First-principles data

Calculations on cleavage through a sheet of Al on Cu sites in the (100) plane of Cu (Fm-3m) (3.92 Al per nm² or 1 per 4 primitive cells of the plane, neutral cell, cut between atomic planes 1.79 Å apart) with RPBE on rescaled r²SCAN geometries (remark: the same calculation in r2SCAN missed its lab check) yield a change in relaxed cleavage energy per aluminum atom (energy of segregation from the crystal to the cleaved surface, negative means embrittlement) of 0.05 eV and a change in relaxed work of separation ΔW_sep/W_sep,0 relative to the pure crystal of 1.1 %.